First-principles data

PBEsol run on monoclinic CdZnBe2S4 (#7) finished: me* = 0.28 m0
SOGGA11-X run on rhombohedral CdBe3S3Se (#160) finished: theoretical bandgap energy = 3.69 eV
HSE06 run on Ti3Ir2NiZn3 (P-62m) finished: theoretical bandgap energy = 0.00 eV
r2SCAN run on orthorhombic CuAuAgSbTe4 (#16) (remark: without LO-TO splitting) finished: highest optical phonon frequency at Γ = 151 cm^-1